Calculated properties

formula; symmetry; functional; electron band mass [mₑ]
C22H16CoN14S2; P-1, triclinic; r2SCAN+rVV10; 22.00
CuGaCOCl4; P-1; r2SCAN+rVV10; 1.90
CuBaKH4; P2_1/m, monoclinic; DFT-r2SCAN; 0.77
C12H8O2S; P2_1, monoclinic; r2SCAN+rVV10; 13.00
CuPdScO4; Imma; DFT-r2SCAN; 0.95
Li2EuGeSe3S; Cm; DFT-r2SCAN; 0.48
InScCs2I6; Fm-3m, cubic; r2SCAN+rVV10; 3.70
NiCu3Fr2F10; P-1, triclinic; r2SCAN+U; 5.80
TiBaLi2S4; I-42m, tetragonal; DFT-r2SCAN; 3.00
C8H4N4S2; P2_1/c, monoclinic; r2SCAN+rVV10; 2.00
C27H24FeN2; P1, triclinic; r2SCAN+rVV10; 5.60
Cs2NaIrF6; R-3m; DFT-r2SCAN; 9.70
Pa2CrPbO8; Cmmm, orthorhombic; DFT-r2SCAN; 1.20
Pu3AgRb2O12; R-3m, rhombohedral; DFT-r2SCAN; 2.10
Pd3Bi2O8; C2/m, monoclinic; DFT-r2SCAN; 1.00
AgAcOSe; P4/nmm, tetragonal; DFT-r2SCAN; 0.24